Computed values

Formula & Space group & System & Theory & Result & measured \\
\hline
La2MoO6 & I-42m & - & SCAN & total magnetic moment per atom 0.00 μB/atom & - \\
triclinic Au3GaO4 (gold gallium oxide) & #2 & - & the RPA on formation and cohesion (on r2SCAN's orbitals) & formation energy E_f at the RPA level -0.61 eV per atom; RPA cohesive energy 3.41 eV per atom & - \\
orthorhombic BeSiBN3 & #21 & - & HSE06 & calculated smallest valence-to-conduction band separation at the same k-point 4.78 eV & - \\
Li2NiO2 & Cmc21 & (130) surface & r2SCAN+U & E_surf 0.94 J/m2 & - \\
CrVO4-type FeVO4 & - & - & r2SCAN+U & ρ 3.96 g cm⁻³; energy above the convex hull of competing phases 4 meV atom⁻¹ & FeVO4 (P-1): density 3.68 g/cm³ \\
trigonal NaScTe2 (sodium scandium telluride) & #164 & (01-12) face & r2SCAN+rVV10 & E_surf 0.48 J/m2 & - \\
triclinic BaMnTaO5 (barium manganese tantalum oxide) & #2 & - & r2SCAN+U & largest local moment 3.37 Bohr magnetons; spontaneous magnetization 0.00 T; energy by which FM order is favored over the best competing order -8 meV per magnetic atom & - \\
Y2Co3Zn14 & R-3m & double counting: fixed, kelvin: 600 & PBEsol+DMFT at 600 K with a fixed double counting & proportion of states on the magnetic ions at the poorer edge of the DMFT band gap, defined as 0 if the gap is absent or set by a broad band 0.00 % & - \\
monoclinic Ti3CrCo4GeSi3 & #6 & - & r²SCAN & largest local moment 2.74 Bohr magnetons; spontaneous magnetization 0.00 T; magnitude of the spin polarization at the Fermi level 96 %; energy by which FM order is favored over the best competing order 12 meV per magnetic atom & - \\
rhombohedral BiMnRhSe4 (bismuth manganese rhodium selenide) & #160 & - & r2SCAN+rVV10 & formation energy -0.50 eV per atom & - \\
rhombohedral Ti7V6N13 (titanium vanadium nitride) & #148 & - & r²SCAN & total magnetic moment per atom 0.00 μB/atom & - \\
monoclinic AlBO3 & #12 & - & r²SCAN & ρ 3.70 g cm⁻³; energy above the convex hull of competing phases 136 meV atom⁻¹; cohesive energy 6.48 eV per atom & - \\
orthorhombic intermetallic WRuIr2 & #63 & - & r²SCAN & bulk modulus B 371 GPa & - \\
α-KrF2 & - & - & r2SCAN+rVV10 & total magnetic moment per atom 0.00 μB/atom & - \\
tetragonal BaFe2S4 (barium iron sulfide) & #125 & (310) face & r²SCAN & E_surf 0.41 J/m2 & - \\
orthorhombic BaPbGa2O5 (barium lead gallium oxide) & #74 & no spin & r2SCAN+U & ρ 7.87 g cm⁻³ & - \\